Simulation summary

## BaLaF5 [C2/c, #15]
r2SCAN-L results
volume dependence of ¹⁹F nuclear shielding, Δσ/(ΔV/V): 1.51 ppm per %
maximum ¹⁹F shielding span: 296 ppm

## MgPdF6 [R-3, #148]
r2SCAN-L results
volume dependence of ¹⁹F nuclear shielding, Δσ/(ΔV/V): 0.48 ppm per %
maximum ¹⁹F shielding span: 111 ppm